DFT results

Within DFT (PBEsol), NaZn₂Ge₂ [I4/mmm, No. 139] (uniaxial [001] strain of +2%, laterally clamped) is found to have a mean nearest-neighbor separation of 2.664 angstrom, a shortest Na–X distance (X in the first shell) of 3.204 angstrom and a distance from Na to its farthest first-shell neighbor of 3.437 angstrom.
MoZrSe₄ [P6̄m2, No. 187] ((0001) in-plane biaxial strain of -1%) was studied in rev-vdW-DF2, where its length of lattice vector a equals 3.455 angstrom, its unit-cell parameter c equals 13.00 angstrom, its mass density equals 6.218 g/cc, its mean nearest-neighbor separation equals 2.617 angstrom, its shortest Se–X distance (X in the first shell) equals 2.573 angstrom and its distance from Se to its farthest first-shell neighbor equals 2.660 angstrom.